Simulation summary

PBEsol + Landauer transport gives O_i at the asymmetric 70° GB (10 -6 -4 1)/(8 -6 -2 -9), hcp Ru (ML-potential energy ranking 85 of 137 (1 = lowest energy), solute loading 0.99 atoms per nm²) (remark: the same calculation in r2SCAN missed its lab check on pure metals' clean boundaries) an impurity-induced excess boundary resistance (resistance × area) of 0.039 fΩ m², a specific resistance (resistance × area) of 0.802 fΩ m², a R̄ (incident from (10 -6 -4 1) grain) of 52.9 %, a R̄ (incident from (8 -6 -2 -9) grain) of 58.6 % and a Landauer G/A of 0.6953 ×10¹⁵ S/m². r2SCAN + Landauer transport predicts that P at the Σ3 (111)[1-10] symmetric tilt grain boundary in bcc Mo (interstitial, 5.82 solute atoms per nm²) (remark: this method missed its lab check on pure metals' clean boundaries; the solute changed the boundary's structure; may not be converged) has an impurity-induced excess boundary resistance (resistance × area) of 0.404 fΩ m², a specific resistance (resistance × area) of 1.19 fΩ m², an average electron reflection coefficient of 59.0 % and a Landauer G/A of 0.4956 ×10¹⁵ S/m².